Computed values

Task: estimate the r2SCAN+D3(BJ) result for triclinic Hg2CdS3 (P1) (remark: doubtful).
Answer: ΔE_mix vs. P3221 HgS and P3221 CdS 21.23 meV atom⁻¹